Simulation summary

[MACE-MPA-0 (machine-learned potential)] monoclinic TiZr3N4O2 (Cm): ΔH_f = -2.05 eV atom⁻¹
[HSE06+D3(BJ)] LaSe2Cl2 (C2/m): ΔH_f = -1.70 eV atom⁻¹
[DFT-PBEsol] tetragonal In2NiPd (P4/mmm): ΔH_f = -0.32 eV atom⁻¹
[PBEsol+D3(BJ)] Au5AgGa (P4/mmm) (remark: doubtful: it includes the strain energy of another functional's geometry): ΔH_f = -0.04 eV atom⁻¹
[MS0] tetragonal AlK2F5 (P4/mmm): ΔH_f = -3.31 eV atom⁻¹
[DFT-HSE06] rhombohedral Si9C (R3m): ΔH_f = 0.21 eV atom⁻¹
[r²SCAN+rVV10] GaSbTe3 (P21/m) (remark: doubtful: it includes the strain energy of another functional's geometry): ΔH_f = -0.15 eV atom⁻¹
[DFT-HSE06] trigonal Al2In2PAs3 (P3m1) (remark: doubtful: it includes the strain energy of another functional's geometry): ΔH_f = -0.46 eV atom⁻¹
[SevenNet-0 (machine-learned potential)] hexagonal CaBa3 (P-6m2): ΔH_f = -0.03 eV atom⁻¹
[MACE-MPA-0 (machine-learned potential)] YbPdAu4 (F-43m): ΔH_f = -0.43 eV atom⁻¹
[SCAN+rVV10] rhombohedral InPd5 (R32): ΔH_f = -0.31 eV atom⁻¹
[DFT-HSE06] SrIrGe3 (I4mm): ΔH_f = -0.58 eV atom⁻¹
[DFT-r2SCAN] RbAg3Mg4Sb4 (I4mm): ΔH_f = -0.22 eV atom⁻¹
[SevenNet-l3i5 (machine-learned potential)] ZnNbF6 (P312): ΔH_f = -2.70 eV atom⁻¹
[rMS-RPBEl] SrAl2Y (Fm-3m): ΔH_f = -0.14 eV atom⁻¹
[WC] tetragonal PtLaMgGe2 (I-4m2): ΔH_f = -0.84 eV atom⁻¹